ruthenium niobium nitride (Ru₂Nb₃N₅) [No. 166], under 6 GPa
functional: PBE
average DOS within approximately ±0.2 eV of the Fermi level: 0.346 states/eV per atom